First-principles data

r2SCAN gives YSc₂Pt in Cmcm a DOS(EF) of 1.32 per eV per atom. r2SCAN predicts that Mg₃AgIn₄ in C2/m has a NN Mg–Ag separation of 2.78 angstrom, a NN Ag–In separation of 2.84 angstrom, a NN Mg–In separation of 3.11 angstrom and a NN In–In separation of 3.16 angstrom. r2SCAN gives La₃Pd₅ in P6̄2m a L* of 73, an a* (CIELAB colour) of -1, a b* coordinate in CIELAB colour space of 0.00 and a CIELAB chroma C* of 1. r2SCAN predicts that Sc₂Ir₅Ge in Pbam has an average QTAIM atomic volume of Sc of 8.7 Å³, an average QTAIM atomic volume of Ir of 18.0 Å³ and an average QTAIM atomic volume of Ge of 12.9 Å³. HSE06 gives Ti5S8 in Cm a calculated band-gap energy of 0.0 eV. r2SCAN gives Zr₅Pb₃Te in P6₃/mcm an average volume per atom of 23 A^3/atom. r2SCAN gives YAu₂InGa in P4/nmm a zz component of the Y electric-field-gradient tensor in its principal axis system of 3.10 ×10²¹ V/m², an EFG asymmetry parameter η at the Y site of 0.00, a zz component of the In electric-field-gradient tensor in its principal axis system of -2.98 ×10²¹ V/m², an EFG asymmetry parameter η at the In site of 0.00, an abs(CQ) for In of 55.6 MHz and a position of the highest-frequency peak in the indium NQR spectrum of 9.26 MHz. r2SCAN gives Ba8PtP2 in C2/m a calculated band gap including spin-orbit coupling of 0.00 eV. r²SCAN+rVV10 gives Ba₆AsSe₂Br₃ in C2/m a ρ × λ (worst axis) of 33.1 ×10⁻¹⁶ Ω m². r2SCAN gives AgMn₄Se₈ in F4̄3m a magnetic moment at the Ag site of -0.08 μB and a magnetic moment at the Mn site of 3.55 μB. r2SCAN predicts that Ca6Au5Bi in Cmmm has a 450 nm reflectance of 49 %, a 550 nm reflectance of 60 %, a 633 nm reflectance of 64 % and a 650 nm reflectance of 65 %. r2SCAN predicts that GdPd₂Al₃ in P6/mmm has a free-carrier plasma energy without interband screening of 4.94 eV, an unscreened plasma energy (minimum over polarisation directions) of 4.69 eV, a lowest plasmon excitation energy of 15.50 eV, a −Re(ε)/Im(ε) at a wavelength of 633 nm of 0.07, a solar absorptance of an opaque sample of 41 % and a visible light transmission (VLT) through a 10 nm film of 39 %.